Within DFT-PBEsol, Sb substituting for Sn (next to 3 Si and 1 Sn) in SiSn [P3m1] (1 in 12) is found to have an electronic density of states near the Fermi level (within about 0.4 eV) of 0.252 states/eV per atom.

Au substituting for Pt (site 2 of 4) in TiPtSi2 [Pm] (1 in 8) was studied in DFT-PBEsol, where its electronic density of states near the Fermi level (within about 0.4 eV) equals 0.586 states/eV per atom.

Fluorine substituting for nitrogen (F(N)) (next to 2 Hf and 4 Zr) in HfZr5N6 [C2/m] (16.7% F doping) was studied in r2SCAN+SOC, where its electronic density of states near the Fermi level (within about 0.4 eV) equals 0.357 states/eV per atom.

CoNiPt2 [I4/mmm] was studied in DFT-PBEsol, where its electronic density of states near the Fermi level (within about 0.4 eV) equals 1.314 states/eV per atom, its spin polarisation near the Fermi level equals -42.99 %, its Hill shear modulus equals 117.2 GPa, its Hill Young's modulus E_H equals 304.6 GPa, its largest normal-mode wavenumber at the simulation cell's Brillouin-zone center equals 241.8 cm-1 and its maximum atom-resolved spin moment equals 1.877 μ_B.

MnCo4Ni3 [P-4m2] was studied in vdW-DF-C09, where its electronic density of states near the Fermi level (within about 0.4 eV) equals 1.182 states/eV per atom, its spin polarisation near the Fermi level equals -23.39 % and its maximum atom-resolved spin moment equals 2.803 μ_B.

NbWAl6 [Cmmm] was studied in DFT (LDA), where its electronic density of states near the Fermi level (within about 0.4 eV) equals 0.349 states/eV per atom.

CsCl-type CoSi [Pm-3m] was studied in DFT-PBE, where its electronic density of states near the Fermi level (within about 0.4 eV) equals 0.651 states/eV per atom, its spin polarisation near the Fermi level equals -37.63 % and its maximum atom-resolved spin moment equals 0.557 μ_B.

a WN(10-10) slab [P63mc] (t_film = 5.0 Å) was studied in DFT-r2SCAN (remark: doubtful: the cells may differ in a second way, such as a distortion that only some of them made, so their differences needn't come from the stated change), where its electronic density of states near the Fermi level (within about 0.4 eV) equals 0.731 states/eV per atom.